Computed values

r2SCAN meta-GGA predicts that neutral Sb on the Ge site in a sheet of GeSb2Se2Te2 (28-atom cell, from the pure elements) has an energy of formation of 0.38 eV.